Relaxed structures from a DFT study of the step H2 → H* + H* (H2 dissociates at a bond to H) on bare Ir(111)

They can include metastable forms, forms that only their symmetry keeps from distorting, and reference structures, such as a clean host or a free molecule. Many lattices were held, and may come from another functional. Learned potentials proposed many of the starting structures, and made any amorphous part.

A slab (2 H and 64 Ir atoms), relaxed in r2SCAN+rVV10 with the first 32 atoms held:
66
Lattice="10.8437 0 0 -5.4218 9.3909 0 0 0 18" pbc="T T F"
Ir 0 1.565 4.75
Ir 2.711 1.565 4.75
Ir 5.422 1.565 4.75
Ir 8.133 1.565 4.75
Ir -1.355 3.913 4.75
Ir 1.355 3.913 4.75
Ir 4.066 3.913 4.75
Ir 6.777 3.913 4.75
Ir -2.711 6.261 4.75
Ir 0 6.261 4.75
Ir 2.711 6.261 4.75
Ir 5.422 6.261 4.75
Ir -4.066 8.608 4.75
Ir -1.355 8.608 4.75
Ir 1.355 8.608 4.75
Ir 4.066 8.608 4.75
Ir 1.355 0.783 6.963
Ir 4.066 0.783 6.963
Ir 6.777 0.783 6.963
Ir 9.488 0.783 6.963
Ir 0 3.13 6.963
Ir 2.711 3.13 6.963
Ir 5.422 3.13 6.963
Ir 8.133 3.13 6.963
Ir -1.356 5.478 6.963
Ir 1.355 5.478 6.963
Ir 4.066 5.478 6.963
Ir 6.777 5.478 6.963
Ir -2.711 7.826 6.963
Ir 0 7.826 6.963
Ir 2.711 7.826 6.963
Ir 5.422 7.826 6.963
Ir 0.008 0.01 9.166
Ir 2.711 0.006 9.161
Ir -1.339 2.343 9.169
Ir 1.352 2.35 9.185
Ir 4.061 2.344 9.161
Ir 6.789 2.343 9.161
Ir -2.694 4.686 9.167
Ir 0.013 4.684 9.169
Ir 2.707 4.683 9.166
Ir 5.421 4.69 9.16
Ir -4.062 7.047 9.16
Ir -1.346 7.035 9.161
Ir 1.361 7.035 9.156
Ir 4.07 7.041 9.163
Ir 0.005 9.388 9.156
Ir 2.721 9.39 9.156
Ir 2.734 1.552 11.343
Ir 5.427 1.562 11.34
Ir 8.124 1.559 11.339
Ir -1.368 3.92 11.34
Ir 4.083 3.911 11.34
Ir 6.779 3.913 11.341
Ir -2.71 6.259 11.341
Ir 0.001 6.271 11.339
Ir 2.72 6.267 11.338
Ir 5.426 6.258 11.341
Ir -4.056 8.595 11.34
Ir -1.351 8.605 11.34
Ir 1.358 8.607 11.338
Ir 4.065 8.597 11.338
Ir -0.003 1.552 11.422
Ir 1.366 3.922 11.422
H -0.015 1.541 13.013
H 1.369 3.938 13.013

A slab (2 H and 64 Ir atoms), relaxed in rev-vdW-DF2 with the first 32 atoms held:
66
Lattice="10.8437 0 0 -5.4218 9.3909 0 0 0 18" pbc="T T F"
Ir 0 1.565 4.75
Ir 2.711 1.565 4.75
Ir 5.422 1.565 4.75
Ir 8.133 1.565 4.75
Ir -1.355 3.913 4.75
Ir 1.355 3.913 4.75
Ir 4.066 3.913 4.75
Ir 6.777 3.913 4.75
Ir -2.711 6.261 4.75
Ir 0 6.261 4.75
Ir 2.711 6.261 4.75
Ir 5.422 6.261 4.75
Ir -4.066 8.608 4.75
Ir -1.355 8.608 4.75
Ir 1.355 8.608 4.75
Ir 4.066 8.608 4.75
Ir 1.355 0.783 6.963
Ir 4.066 0.783 6.963
Ir 6.777 0.783 6.963
Ir 9.488 0.783 6.963
Ir 0 3.13 6.963
Ir 2.711 3.13 6.963
Ir 5.422 3.13 6.963
Ir 8.133 3.13 6.963
Ir -1.356 5.478 6.963
Ir 1.355 5.478 6.963
Ir 4.066 5.478 6.963
Ir 6.777 5.478 6.963
Ir -2.711 7.826 6.963
Ir 0 7.826 6.963
Ir 2.711 7.826 6.963
Ir 5.422 7.826 6.963
Ir 0.007 0.009 9.181
Ir 2.71 0.006 9.175
Ir 8.141 -0.001 9.171
Ir -1.341 2.343 9.183
Ir 4.061 2.345 9.175
Ir 6.787 2.344 9.175
Ir 1.351 2.35 9.199
Ir -2.696 4.687 9.18
Ir 0.011 4.685 9.183
Ir 2.706 4.685 9.181
Ir 5.421 4.691 9.174
Ir -4.063 7.046 9.174
Ir -1.347 7.037 9.175
Ir 1.36 7.036 9.171
Ir 4.069 7.041 9.177
Ir 0.004 9.389 9.17
Ir -0.003 1.553 11.445
Ir 2.733 1.552 11.372
Ir 5.426 1.563 11.368
Ir 8.124 1.559 11.369
Ir -1.367 3.92 11.37
Ir 1.365 3.922 11.445
Ir 4.082 3.911 11.369
Ir 6.778 3.913 11.369
Ir -2.711 6.26 11.369
Ir 0.001 6.271 11.369
Ir 2.718 6.267 11.368
Ir 5.426 6.258 11.37
Ir -4.057 8.596 11.369
Ir -1.352 8.606 11.368
Ir 1.357 8.607 11.366
Ir 4.064 8.599 11.368
H -0.022 1.548 13.051
H 1.359 3.941 13.051

A slab (2 H and 64 Ir atoms), relaxed in PBEsol with the first 32 atoms held:
66
Lattice="10.8437 0 0 -5.4218 9.3909 0 0 0 18" pbc="T T F"
Ir 0 1.565 4.75
Ir 2.711 1.565 4.75
Ir 5.422 1.565 4.75
Ir 8.133 1.565 4.75
Ir -1.355 3.913 4.75
Ir 1.355 3.913 4.75
Ir 4.066 3.913 4.75
Ir 6.777 3.913 4.75
Ir -2.711 6.261 4.75
Ir 0 6.261 4.75
Ir 2.711 6.261 4.75
Ir 5.422 6.261 4.75
Ir -4.066 8.608 4.75
Ir -1.355 8.608 4.75
Ir 1.355 8.608 4.75
Ir 4.066 8.608 4.75
Ir 1.355 0.783 6.963
Ir 4.066 0.783 6.963
Ir 6.777 0.783 6.963
Ir 9.488 0.783 6.963
Ir 0 3.13 6.963
Ir 2.711 3.13 6.963
Ir 5.422 3.13 6.963
Ir 8.133 3.13 6.963
Ir -1.356 5.478 6.963
Ir 1.355 5.478 6.963
Ir 4.066 5.478 6.963
Ir 6.777 5.478 6.963
Ir -2.711 7.826 6.963
Ir 0 7.826 6.963
Ir 2.711 7.826 6.963
Ir 5.422 7.826 6.963
Ir 2.711 0.006 9.147
Ir 8.141 -0.001 9.143
Ir 4.061 2.345 9.147
Ir 6.787 2.344 9.146
Ir 5.42 4.691 9.146
Ir -4.063 7.047 9.146
Ir -1.347 7.037 9.146
Ir 1.36 7.036 9.143
Ir 4.07 7.041 9.149
Ir 0.004 9.389 9.142
Ir 0.007 0.009 9.152
Ir -1.341 2.344 9.155
Ir 1.351 2.35 9.169
Ir -2.696 4.687 9.152
Ir 0.011 4.685 9.155
Ir 2.706 4.685 9.152
Ir 2.734 1.552 11.318
Ir 5.426 1.563 11.313
Ir 8.123 1.559 11.314
Ir -1.369 3.921 11.315
Ir 4.083 3.911 11.315
Ir 6.778 3.913 11.315
Ir -2.711 6.26 11.315
Ir 0 6.272 11.314
Ir 2.719 6.268 11.313
Ir 5.425 6.259 11.316
Ir -4.056 8.595 11.315
Ir -1.351 8.606 11.313
Ir 1.358 8.607 11.312
Ir 4.064 8.598 11.313
Ir -0.003 1.553 11.38
Ir 1.365 3.922 11.38
H -0.018 1.55 12.979
H 1.36 3.936 12.979
